Calculated properties

HSE06 (partly with r2SCAN force constants) + T-matrix and Boltzmann transport gives Mo on C's site in C (space group Fd-3m) (charge -1, 1 unpaired electron, no free-carrier scattering, 1e20 defects/cm³) (remark: the same calculation in r2SCAN missed its lab check on dopants that give free carriers; leaves out scattering by the defect's spin or reorientation; rough, as its electronic state depends on the k-points; the force constants are rough) a mean defect-induced phonon scattering rate at 4 THz of 11 ns⁻¹, a mean defect-induced phonon scattering rate at 6 THz of 620 ns⁻¹, a mean defect-induced phonon scattering rate at 8 THz of 49 ns⁻¹, a mean defect-induced phonon scattering rate at 12 THz of 70 ns⁻¹, a mean defect-induced phonon scattering rate at 16 THz of 170 ns⁻¹ and a mean defect-induced phonon scattering rate at 24 THz of 130 ns⁻¹.
HSE06 (partly with r2SCAN force constants) + T-matrix and Boltzmann transport predicts that tantalum at an interstitial site (Ta$_\text{i}$) in 3C-carborundum (space group F$\bar{4}$3m) (charge state +3, free-carrier scattering neglected, defect concentration 1 × 10²⁰ cm⁻³) (remark: the same calculation in r2SCAN missed its lab check on dopants that give free carriers; the defect's scattering is probably a little low; from a small supercell, whose images affect the defect strongly; rough, as a distortion around the defect is nearly unstable) has a mean defect-induced phonon scattering rate at 2 THz of 9.8 ns⁻¹, a mean defect-induced phonon scattering rate at 3 THz of 570 ns⁻¹, a mean defect-induced phonon scattering rate at 4 THz of 430 ns⁻¹, a mean defect-induced phonon scattering rate at 6 THz of 160 ns⁻¹, a mean defect-induced phonon scattering rate at 8 THz of 210 ns⁻¹ and a mean defect-induced phonon scattering rate at 12 THz of 180 ns⁻¹.